An O atom (bonded to 4 In; 3.26 Å from the defect) at an O vacancy (charge 0; the missing O was bonded to 4 In; nearest metals In at 1.5 Å, In at 2.2 Å, In at 2.2 Å, In at 2.5 Å and In at 3.7 Å) in amorphous InGaO_x (In/Ga = 3/1) was studied in HSE06 on r2SCAN geometries (remark: such values missed their lab check; a learned potential made the glass; the sign means little, as η is near 1), where its NQCC C_Q for ¹⁷O equals -1.95 MHz.
Within optB86b-vdW on r2SCAN geometries, dissolved Cd in OsAl [Pm-3m] (rich limits set by the pure elements or spontaneous vacancies, ignoring other compounds) (remark: the same calculation in r2SCAN missed its lab check; this route is in doubt) is found to have an activation energy for Os-vacancy-mediated diffusion at equilibrium under Os-rich conditions, referenced to the most stable site of 4.06 eV, an Os-rich equilibrium activation enthalpy of diffusion via V_Al, with its most stable site as the zero of energy of 6.83 eV, an Al-rich equilibrium activation enthalpy of diffusion via V_Os, with its most stable site as the zero of energy of 3.32 eV and an activation energy for Al-vacancy-mediated diffusion at equilibrium under Al-rich conditions, referenced to the most stable site of 9.04 eV.